Calculated properties

When an inhibitor layer of butanoic acid (bound by nPrCOOH → C4H7O* + O* + ½ H2) on bare Mo(110) (1.54 nm² cell) is calculated with r2SCAN+rVV10 (remark: this method missed its lab check on layers' densities and losses; the first product reacted further), the ΔE_rxn per added molecule, 3.9 → 4.6 nm⁻² is -1.97 eV. When an ordered monolayer of the phosphonic acid C11H26NO3P (R-PO(OH)2 → RPO3H* + H*, R = 11-aminoundecyl, H* on a surface anion) on adsorbate-free Cu2O(111) is calculated with rev-vdW-DF2 (remark: not checked against measurements; a non-stoichiometric surface may be more stable; a small difference, which magnifies errors; at one density or more, not every molecule is bonded to the surface; at one density or more, protons moved, so the layer isn't quite the equation's product; at one density or more, includes a rearrangement of the surface), the differential reaction energy per molecule from 3.23 to 4.84 molecules/nm² (negative = favorable) is -2.5 eV. When an inhibitor layer of acetylacetone (enol) (bound by Hacac → C5H7O2* + ½ H2) on bare W(110) (1.48 nm² cell) is calculated with optB88-vdW//r2SCAN+rVV10 (remark: r2SCAN+rVV10 missed its lab check on layers' densities and losses; this form may be reached only by further steps), the ΔE_rxn per added molecule, 0 → 0.7 nm⁻² is -3.04 eV, the ΔE_rxn per added molecule, 0.7 → 1.3 nm⁻² is -3.07 eV, the ΔE_rxn per added molecule, 1.3 → 2 nm⁻² is -3.26 eV, the ΔE_rxn per added molecule, 2 → 2.7 nm⁻² is -2.22 eV and the ΔE_rxn per added molecule, 2.7 → 3.4 nm⁻² is -0.37 eV. When an inhibitor layer of bis(dimethylamino)dimethylsilane (bound by SiMe2(NMe2)2 → SiC6H17N2* + ½ H2) on Cu (111), bare (cell footprint 1.48 nm²) is calculated with r2SCAN+rVV10 (remark: this method missed its lab check on layers' densities and losses; the full layer is unfavourable at 200 °C and 100 Pa; this layer may not form), the ΔE_rxn per added molecule, 1.3 → 2 nm⁻² is 0.01 eV and the ΔE_rxn per added molecule, 2 → 2.7 nm⁻² is 0.39 eV.